DFT results

formula; symmetry; theory; remark; ΔE_mix vs. C2/c RbAlS₂ and C2/c RbAlSe₂ [meV/atom]
Rb₂Al₂SeS₃; P1; HSE12s; doubtful: it includes the strain energy of another functional's geometry; 1.357